First-principles data

Calculations on the Sr₂ZnN₂(001)/InAs(100) interface with r2SCAN+rVV10 with HSE06 band edges yield a hole barrier from Sr₂ZnN₂ into InAs of 0.272 eV and an electron barrier from InAs into Sr₂ZnN₂ of 1.60 eV. Calculations on tetragonal BaTiO₃(110) on a BiFeO₃(11-20) substrate with r2SCAN+rVV10 yield a work of separation (WoS) of 2.63 J m-2, a smallest cross-interface atomic separation of 1.93 Å and an interface dipole (ID) of -0.835 eV. Calculations on BaGeO₃(001) on an InP(100) substrate with r2SCAN+rVV10 yield a work of separation (WoS) of 0.779 J m-2, a smallest cross-interface atomic separation of 2.16 Å and an interface dipole (ID) of -1.65 eV. With r2SCAN+rVV10 with HSE06 band edges, we obtain for the SiO₂(100) [P4₁2₁2]/RbLuO₂(10-14) interface a hole barrier from SiO₂ into RbLuO₂ of -3.43 eV and an electron barrier from RbLuO₂ into SiO₂ of -1.04 eV. With r2SCAN+rVV10, we obtain for Ti₂AlC(0001) on a cubic PbTiO₃(110) substrate a smallest cross-interface atomic separation of 1.96 Å and an interface dipole (ID) of 1.16 eV. Calculations on SrMg(100) on a Cu₂CdSiS₄(010) substrate with r2SCAN+rVV10 (remark: this method failed a lab check: work of separation) yield a work of separation (WoS) of 1.03 J m-2. Calculations on Sr4Al6O12Te in I-43m with r²SCAN yield a B0 of 87 GPa. Calculations on Ag₃AsS₃(11-20) with a NiGe(101) overlayer with r2SCAN+rVV10 with HSE06 band edges (remark: this method failed a lab check: a barrier's change between two metals on one substrate) yield a Schottky barrier to the conduction band of 1.24 eV and a Schottky barrier to the valence band of 0.538 eV. With r2SCAN+rVV10 with HSE06 band edges, we obtain for the W(110)/ML ZrS₃ contact (remark: the sheet didn't stay whole; this method failed a lab check: a barrier's change between two contacts, against spectra) a Schottky barrier to the conduction band of 0.0396 eV and a Schottky barrier to the valence band of 1.98 eV. Calculations on GeSe(100) on a 6H SiC(10-10) substrate with r2SCAN+rVV10 yield a smallest cross-interface atomic separation of 1.98 Å and an interface dipole (ID) of -0.521 eV. With r2SCAN+rVV10 with HSE06 band edges, we obtain for the Ca₂V₂O₇(001)/WS₂(0001) interface a hole barrier from Ca₂V₂O₇ into WS₂ of -2.32 eV and an electron barrier from WS₂ into Ca₂V₂O₇ of 0.687 eV. With r2SCAN+rVV10 with HSE06 band edges, we obtain for the GaP(110)/Sc₂S₃(001) interface a hole barrier from GaP into Sc₂S₃ of 1.04 eV and an electron barrier from Sc₂S₃ into GaP of 1.32 eV.